Calculated properties

According to DFT-HSE06, trigonal TiNi2P2 (space group P-3m1) has a volume of 13.1 Å³ per atom.
According to DFT-PBEsol, trigonal Cd4Zn2Se5Te (space group P3m1) (1.5 GPa) has a lowest optical phonon at the zone centre (negative if imaginary) of 20.21 cm⁻¹.
According to DFT-PBEsol, orthorhombic Ba2Sr3Pd (space group Immm) has a density of states within about 0.2 eV of the Fermi level of 0.989 states/eV per atom, a shear modulus (Hill average) of 8.94 GPa, a Young's modulus (Hill average) of 22.10 GPa, a Poisson's ratio (Hill average) of 0.237, a longitudinal speed of sound in a polycrystal of 2.622 km/s and a transverse speed of sound in a polycrystal of 1.540 km/s.
According to GLLB-SC, orthorhombic ordered Ga0.25Al0.75P0.25As0.75 (space group Amm2) (biaxially strained by -3% in the (001) plane) has a calculated smallest direct gap of 2.051 eV.
At the DFT-r2SCAN level, tetragonal Li4OI2 (space group I4/mmm) (lattice parameters set to Li4OBr2 values) shows a mean distance to the nearest neighbour of 2.135 Å and a mean distance from the I site to its 9 nearest neighbours of 2.843 Å.
At the r²SCAN+SOC level, TaTi2W3 (space group Amm2) shows a calculated band gap of 0.00 eV.
At the DFT-HSE06 level, rhombohedral Na4BaAs2 (space group R-3m) shows a lattice constant a of 5.001 Å, a lattice constant c of 26.22 Å, a density of 3.325 g/cm³ and a mean distance to the nearest neighbour of 3.023 Å.
According to DFT-HSE06, La2PdCuGe2 (space group P-6m2) (at 3 GPa) has a calculated band gap of 0.00 eV.
At the optB88-vdW level, monoclinic ScS2 (space group C2/m) shows a volume of 19.8 Å³ per atom.
At the HSE06+D3(BJ) level, trigonal VSnS2Se2 (space group P-3m1) shows a formation energy of -0.70 eV per atom.
At the HISS level, hexagonal Hf6PtAl2 (space group P-62m) (biaxially strained by -1% in the (11-20) plane) shows a volume of 20.0 Å³ per atom.
At the vdW-DF level, tetragonal LaRuZnB2 (space group I-4m2) shows a volume of 15.8 Å³ per atom.